DFT results

r2SCAN gives the (011) surface of GaIrS [Pmn21] (ending in half a plane of S over Ga and Ir) a WF of 4.78 eV.
r2SCAN gives the (101) surface of La4HfN5 [I4] (ending in N over La) a WF of 1.62 eV.
r²SCAN+U gives a (010)-oriented surface of CoNb2(P2O7)3 [P2_1/c] (terminated by O over O, half a layer of O and O) an occupied surface-state energy referenced to the valence band top of 0.17 eV and an azimuthally averaged tensile surface stress of 0.8 N/m.
r2SCAN gives a (10-10)-oriented surface of α-Dy (terminated by Dy over Dy) an azimuthally averaged tensile surface stress of 0.8 N/m.
HSE06 gives Al on Ge's site in Mg2SnGeN4 [Pmn21] (remark: further charges may be stable) a transition level ε(0/-) measured from the VBM of 0.71 eV and a transition level ε(0/-) measured down from the CBM of 2.03 eV.
r²SCAN with HSE06 band edges gives antisite silver on the mercury sublattice (Ag_Hg) in Ag2HgGeS4 [I-42m] (defect formation energy minimized over growth conditions) a defect formation energy with EF halfway between the VBM and CBM of 0.23 eV.
r²SCAN+rVV10 with HSE06 band edges predicts that Se vacancy in stannite Ag2CdGeSe4 [I-42m] has a ZPL energy for hole capture by the +1 charge state of 0.47 eV, a dFC (hole capture, initial charge state +1) of 0.35 eV, an average vibrational quantum for hole capture by a center of charge +1 of 13 meV, a HR factor S, lower limit (h⁺ capture, charge state +1) of 26.1 and a classical activation barrier to radiationless hole capture at a centre of charge +1 of 0.01 eV.
r²SCAN+rVV10 with HSE06 band edges predicts that the sulfur self-interstitial (S_i) in YPSe3S [P-1] (remark: further charges may be stable) has a free-to-bound emission linewidth at 300 K (electron capture in charge state +2) of 0.45 eV.